First-principles data

With harmonic transition-state theory on rev-vdW-DF2, we obtain for the reaction Rh(EtCp)(CO)2* → Rh(CO)2* + (EtCp)* on Rh(111) precovered with 10.2 H per nm² (1.57 nm² surface supercell) (remark: this method missed its lab check on clean surfaces' barriers; DFT didn't follow the whole path; may be too fast, as any rise to the separated fragments isn't counted) a log10 of the forward rate constant in s⁻¹ (200 °C) of 5.7, a log10 of the forward rate constant in s⁻¹ (300 °C) of 7.0, a log10 of the forward rate constant in s⁻¹ (400 °C) of 8.0 and a log10 of the reaction probability per collision from the gas (300 °C, if the layer doesn't block it) of 0.0. Calculations on the Si dangling bond backed by Si_2O, with added SH, in the interface region of HfSiO4 on a Si(001) substrate (0.6 Å inside the Si from interface 2, where its bottom (001) surface meets HfSiO4) with DFT-r2SCAN (remark: one site in one model; this method missed its lab check) yield a S-H bond length (charge state 0) of 1.346 Å, a harmonic S-H stretch wavenumber (charge state 0) of 2629 cm-1, an anharmonic S-H stretch wavenumber (charge state 0) of 2523 cm-1, a harmonic S-D stretch wavenumber (charge state 0) of 1888 cm-1 and an anharmonic S-D stretch wavenumber (charge state 0) of 1833 cm-1. Calculations on the reaction Co(iPr-amd)2* → Co(CH3CH(CH3)NC(CH3)NC(CH3)CH3)(iPr-amd)* + H* on Co/Si-terminated CoSi(100) precovered with 14.1 Si per nm² (1.56 nm² cell, iPr-amd: N,N'-diisopropylacetamidinate) with RPBE//rev-vdW-DF2 (remark: the surface itself rearranges; DFT didn't follow the whole path; may be bound too weakly, as this method favours another spin; the reactant is unbound in this method, so this means little) yield an activation barrier from the adsorbed reactant of 2.04 eV. Calculations on a sodium substitutional on gallium (NaGa) in β-Ga2O3 (at the Ga site with 6 O neighbors (average distance 2.00 Å), spin moment 1 μB in the +1 charge state and 0 μB in the 0 charge state) with DD-r²SCAN (remark: such barriers missed their lab check, and real ones can be far lower) yield a classical capture barrier from the configuration-coordinate curves (electron capture at charge +1) of 1.03 eV and a Marcus capture barrier (electron capture at charge +1) of 1.10 eV. With r²SCAN+rVV10, we obtain for SiMe4 adsorbed on α-cristobalite SiO2(101) with 4.9 F per nm² (adsorbed as the whole molecule, 0.61 per square nanometre) a deformation energy of the surface of 0.00 eV, a deformation energy of the adsorbate of 0.00 eV, an interaction energy of the deformed adsorbate and surface of -0.36 eV and a nonlocal dispersion term of the adsorption energy of -0.25 eV. With r²SCAN+rVV10, we obtain for a short-circuited TiN(111)/ZrO2(001)/TiN(111) capacitor with a polar Pca2_1 film and Ti-terminated electrodes (8 cation planes thick, rock-salt TiN strained to fit the film, abrupt single-domain model, polarization counted from cubic fluorite, polarized from bottom to top, with one O moved from the film's outermost layer into the electrode at the bottom interface, one per 80 Å², neutral cell) (remark: this method missed its lab check; an electrode reconstructed; the defect may be spread over several sites) an energy to move that O into the electrode of 0.51 eV. With HSE06 ΔSCF, we obtain for a Hf atom (bonded to 6 O at 1.95 to 2.42 Å; bonded to the added O; 1.0 Å into the amorphous HfO2 from the interface) at interstitial O (charge +1; spin moment 1 μB; 0.6 Å into the amorphous HfO2 from the interface) in a stack of HfO2 on SiO2 (both amorphous) (remark: atoms' shifts narrowly missed their lab check; one small model of the interface; the mean of any spin-split line; a lower structure may be missing; the frozen core made Hf's shifts 21% too large in test molecules) a core-level Hf 4f binding-energy shift (relative to the same atom without the defect) of 0.52 eV. With DFT-r2SCAN, we obtain for Bi at the Σ5 (001) twist grain boundary in fcc Cu (solute on the roomiest Cu site, 0.64 nm² of boundary per solute atom) (remark: this method missed its lab check) a segregation energy from a substitutional site in bulk Cu (negative if bound) of -1.09 eV.